Within r2SCAN, trigonal VSi6C6HS2 (P3m1, No. 156) is found to have a calculated band-gap energy of 0.0 eV.
Within r2SCAN, W6B (Fmmm) is found to have a calculated band-gap energy of 0.0 eV.
orthorhombic ScPdB (Cmcm, No. 63) was studied in r2SCAN, where its calculated band-gap energy equals 0.0 eV.
tetragonal LaV3O6 (P42, No. 77) was studied in r2SCAN+U, where its calculated band-gap energy equals 1.0 eV.
Within r2SCAN, trigonal K3Rh2 (P3, No. 143) is found to have a calculated band-gap energy of 0.0 eV.
Within HSE06, monoclinic RuV2O5 (P2/c, No. 13) is found to have a calculated band-gap energy of 1.6 eV.
RbCeHgO3 (C2/m) was studied in r2SCAN, where its calculated band-gap energy equals 0.4 eV.
Within r2SCAN+rVV10, orthorhombic TiTe5 (Cmcm, No. 63) (no spin) is found to have a calculated band-gap energy of 0.0 eV.